First-principles data

1. CaCu3Cr4O12 [Im-3]: r²SCAN+U atomic volume 9.5 Å3/atom
2. K2Te2O7 [Imma]: r2SCAN meta-GGA atomic volume 13.8 Å3/atom
3. Ag3CuCl4 [I-42m]: r²SCAN+rVV10 atomic volume 20.7 Å3/atom
4. Ti2PdPt [P4/mmm]: r2SCAN meta-GGA atomic volume 15.4 Å3/atom
5. La2YPt4Ga3 [P-4m2]: r2SCAN meta-GGA atomic volume 20.9 Å3/atom
6. Ag2ZrSe2S [C2/m]: r2SCAN meta-GGA atomic volume 23.5 Å3/atom
7. Sc13Hf3 [Amm2]: r2SCAN meta-GGA atomic volume 24.3 Å3/atom
8. HfCu4ZnAl2 [R-3m]: r2SCAN meta-GGA atomic volume 13.9 Å3/atom
9. Sc4GaC2Sb [P-6m2]: r2SCAN meta-GGA atomic volume 17.6 Å3/atom
10. LiBiBr4 [C2/m]: r²SCAN+rVV10 atomic volume 29.9 Å3/atom
11. CuRhS2 [R-3m]: r2SCAN meta-GGA atomic volume 18.1 Å3/atom
12. CeMn2Ge4O12 [P4/nbm]: r²SCAN+U atomic volume 12.6 Å3/atom
13. Ba3Al2Bi4 [C2/c]: r²SCAN+rVV10 atomic volume 37.8 Å3/atom
14. Ba3Pt4Bi4 [Immm]: r²SCAN+rVV10 atomic volume 28.8 Å3/atom
15. Mg14TiCu [P-6m2]: r2SCAN meta-GGA atomic volume 21.1 Å3/atom
16. La6GaAl2 [Immm]: r2SCAN meta-GGA atomic volume 32.1 Å3/atom
17. SrGa2Al6 [P4/mmm]: r2SCAN meta-GGA atomic volume 18.8 Å3/atom
18. TiTaCrRh [P4mm]: r2SCAN meta-GGA atomic volume 14.7 Å3/atom
19. Sr2CeHfO6 [P21/c]: r2SCAN meta-GGA atomic volume 14.8 Å3/atom
20. BaIrCuGa2 [P4/mmm]: r2SCAN meta-GGA atomic volume 22.8 Å3/atom
21. TaNbCAs [P-6m2]: r2SCAN meta-GGA atomic volume 14.3 Å3/atom
22. Rb3As2 [C2/c]: r²SCAN+rVV10 atomic volume 35.8 Å3/atom
23. AgNi(O2)2 [P-1]: r²SCAN+U atomic volume 10.7 Å3/atom
24. MgAu5Te [P4/mmm]: r2SCAN meta-GGA atomic volume 20.0 Å3/atom
25. SrPt3Ga4 [P4/mmm]: r2SCAN meta-GGA atomic volume 19.1 Å3/atom
26. NaTl2CrF6 [Fm-3m]: r²SCAN+U atomic volume 14.9 Å3/atom
27. KCaSmBr6 [P-31c]: r²SCAN+rVV10 atomic volume 36.0 Å3/atom
28. Ag6Zn2Al3 [R-3m]: r2SCAN meta-GGA atomic volume 16.3 Å3/atom
29. Na3OsBr8 [C222]: r²SCAN+rVV10 atomic volume 29.7 Å3/atom
30. NaAg2ThCl8 [P2/m]: r²SCAN+rVV10 atomic volume 26.4 Å3/atom
31. YRhCu2 [I4/mmm]: r2SCAN meta-GGA atomic volume 15.6 Å3/atom
32. FeB-type TiSi [Pnma]: r2SCAN meta-GGA atomic volume 14.7 Å3/atom